Calculated properties

c-BN, C-on-N substitution next to a S-on-N substitution, charge +1, spin 1/2, about Cs symmetry, nucleus: N with 4 B at 1.53 to 1.59 Å, 2.57 Å from the atom with the most spin, mean of 2 alike
functional: r²SCAN on HSE06 geometries
remark: in a test radical the isotropic part was over 25% off the all-electron value
a_iso(¹⁴N): 3.76 MHz
¹⁴N anisotropic hyperfine constant b (A∥ = a + 2b): 1.72 MHz

wurtzite AlN in P63mc, K-on-Al substitution, charge +1, spin 3/2, about C3v symmetry, nucleus: N with 4 Al at 1.90 to 1.97 Å and 1 K at 2.92 Å, 3.19 Å from the atom with the most spin
functional: DD-PBE0 on HSE06 geometries
remark: a state with opposed spins is lower; the ground state is unsure
a_iso(¹⁴N): 0.79 MHz
¹⁴N anisotropic hyperfine constant b (A∥ = a + 2b): 0.15 MHz
¹⁴N NQCC: 0.24 MHz
Voronoi spin population of the atom: 0.022 electrons

ZrHfO4 in Pc, N-on-O substitution next to an Y-on-Zr substitution, polar orthorhombic phase, Hf and Zr in alternate (001) planes, charge +1, spin 1/2, on the O site with 2 Hf and 1 Zr at a mean 2.11 Å, about C1 symmetry, nucleus: N with 1 O at 1.36 Å, 2 Hf at 2.16 to 2.23 Å and 1 Y at 2.62 Å, part of the defect and with the most spin
functional: PBEsol on HSE06 geometries
a_iso(¹⁴N): 12.8 MHz
¹⁴N anisotropic hyperfine constant b (A∥ = a + 2b): 30.3 MHz
¹⁴N NQCC: -6.33 MHz
Voronoi spin population of the atom: 0.597 electrons

wurtzite GaN, Li-on-Ga substitution next to a Si-on-Ga substitution, charge 0, spin 1/2, about Cs symmetry, nucleus: N with 4 Ga at 1.95 to 1.96 Å, 2.99 Å from the atom with the most spin, mean of 2 alike
functional: r²SCAN on HSE06 geometries
remark: in a test radical the isotropic part was over 25% off the all-electron value
a_iso(¹⁴N): 4.80 MHz
¹⁴N anisotropic hyperfine constant b (A∥ = a + 2b): 2.77 MHz

beta-Si3N4, Ir in an interstitial position, charge +1, spin 1, about S6 symmetry, nucleus: N with 3 Si at 1.73 to 1.74 Å, 3.29 Å from the atom with the most spin, mean of 6 alike
functional: PBEsol on HSE06 geometries
a_iso(¹⁴N): -0.33 MHz
¹⁴N anisotropic hyperfine constant b (A∥ = a + 2b): 0.10 MHz
¹⁴N NQCC: -2.24 MHz
Voronoi spin population of the atom: -0.003 electrons

sinoite (Si2N2O), Co-on-Si substitution, charge -2, spin 3/2, about C1 symmetry, nucleus: N with 2 Si at 1.65 Å and 1 Co at 1.96 Å, 1.96 Å from the atom with the most spin, the higher in isotropic coupling's size of 2 such
functional: PBEsol on HSE06 geometries
a_iso(¹⁴N): 5.84 MHz
¹⁴N anisotropic hyperfine constant b (A∥ = a + 2b): 1.06 MHz
¹⁴N NQCC: -1.20 MHz
Voronoi spin population of the atom: 0.089 electrons